DFT results

Formula & Space group & Case & Functional & Remark & Result \\
\hline
YZn$_{3}$Al$_{2}$ & No. 191 & - & BEEF-vdW & - & density of states within about 0.2 eV of the Fermi energy 0.539 states/eV per atom \\
ordered W$_{0.25}$Mo$_{0.75}$S$_{2}$ & No. 187 & - & rVV10 & - & B$_{0}$ 58 GPa \\
RuNi$_{2}$Cu & No. 187 & +0.5% equibiaxial strain in (11-20) & PET-OMat-S (machine-learned potential) & - & mean atomic volume 12.0 Å^3/atom \\
RaPdF$_{6}$ & No. 166 & - & PET-MAD-S 1.6 (machine-learned potential) & - & C$_{44}$ 13.21 GPa; Poisson's ratio (Voigt–Reuss–Hill average) 0.340; polycrystalline longitudinal sound velocity 3.652 km s⁻¹; isotropic aggregate V$_{S}$ 1.797 km s⁻¹; θ$_{D}$ from the mean sound velocity 244.3 K \\
La$_{3}$Fe$_{6}$SiGe$_{2}$ & No. 12 & - & DFT (PBEsol) & doubtful: it relaxed to a cell whose proportions differ from the given one's by over 8% & mean atomic volume 18.1 Å^3/atom \\
LaRh$_{2}$In$_{2}$B & No. 123 & - & DFT-LDA & - & theoretical band-gap energy 0.00 eV \\
Sc$_{2}$CdSi$_{2}$ & No. 127 & - & SCAN & - & ΔE$_{f}$ -0.66 eV/atom \\
Rb2CdF4 & I4/mmm & +1.6% biaxial strain in the (001) plane & DFT (PBEsol) & without LO-TO splitting & highest-frequency Γ mode without LO–TO splitting 368 1/cm \\
lithium hydrogen selenide (LiHSe) & No. 9 & +0.8% [001] uniaxial strain & MN15 & - & theoretical direct band gap 4.982 eV; uniaxial stress (+ tensile, − compressive) 0.195 GPa \\
Cu$_{2}$AlBSe$_{4}$ & No. 82 & - & r2SCAN meta-GGA & - & ΔE$_{f}$ -0.46 eV/atom \\
SnSi3 & P-3m1 & +1.5% uniaxial strain along [0001] & GFN1-xTB (tight binding) & - & strain energy 2.193 meV per atom; uniaxial stress (+ tensile, − compressive) 1.929 GPa \\
iron trigallide (FeGa$_{3}$) & No. 136 & - & HSE06 hybrid DFT & - & theoretical direct band gap 1.545 eV \\
barium aluminum tantalate (Ba$_{2}$AlTaO$_{6}$) & No. 225 & - & DFT (PBEsol) & - & lowest optical phonon frequency at Γ (imaginary shown as negative) 135.2 1/cm; orientationally averaged electronic relative permittivity ε$_{r}$,∞ 4.716; n$_{∞}$ (orientational average) 2.172; birefringence (n$_{e}$ − n$_{o}$) 0.000 \\
CsCu$_{2}$BiCl$_{6}$ & No. 148 & -3% [0001] uniaxial strain & r²SCAN+D4 & - & strain energy 0.500 meV per atom; uniaxial stress (+ tensile, − compressive) -0.141 GPa \\
Y$_{2}$LuInO & No. 123 & - & DFT (PBEsol) & - & C$_{33}$ 177.5 GPa; C$_{44}$ 56.36 GPa; ħω_p (directional average) 4.002 eV; intraband plasma frequency ω$_{p}$ (E ∥ ab) 4.093 eV; bare c-axis plasma frequency ω$_{p}$,c 3.812 eV; bulk resistivity × MFP, directional mean 14.33 10⁻¹⁶ Ω m² \\
Al$_{3}$RhGa$_{2}$ & No. 71 & - & MACE-MPA-0 (machine-learned potential) & - & mean atomic volume 16.3 Å^3/atom \\